[HSE06@PBE] wurtzite GaN (P63mc): theoretical band gap = 3.20 eV [measured: band gap 3.4 eV (wurtzite, at Γ)]